Simulation summary

According to phonons at Γ and the response to a field (r2SCAN), BaSe$_2$S (space group #4) (temperature: 900, bands: hse06, carriers: electrons, doping: 19) has a zero-frequency dielectric constant ε(0) given to AMSET of 13.0 and an effective polar phonon energy of 18 meV.
At the phonons at Γ and the response to a field (r2SCAN+rVV10) level, Bi$_2$Se$_2$S (space group #166) shows a zero-frequency dielectric constant ε(0) given to AMSET of 55.1 and an effective polar phonon energy of 26 meV.
At the phonons at Γ and the response to a field (r2SCAN+U) level, NaGaW$_2$O$_8$ (space group #13) shows a zero-frequency dielectric constant ε(0) given to AMSET of 13.2 and an effective polar phonon energy of 66 meV.
According to phonons at Γ and the response to a field (r2SCAN+rVV10), PbSb2Te4 (space group R-3m) has a zero-frequency dielectric constant ε(0) given to AMSET of 156.1 and an effective polar phonon energy of 17 meV.
According to phonons at Γ and the response to a field (r2SCAN+rVV10), RbBiTe$_2$ (space group #166) has a zero-frequency dielectric constant ε(0) given to AMSET of 31.2 and an effective polar phonon energy of 15 meV.
At the phonons at Γ and the response to a field (r2SCAN+rVV10) level, zinc blende magnesium telluride (temperature: 600, carriers: electrons, doping: 19) shows a zero-frequency dielectric constant ε(0) given to AMSET of 7.2 and an effective polar phonon energy of 36 meV.
According to phonons at Γ and the response to a field (r2SCAN), ordered GaSb$_{0.5}$P$_{0.5}$ (space group #122) has a zero-frequency dielectric constant ε(0) given to AMSET of 14.0 and an effective polar phonon energy of 39 meV.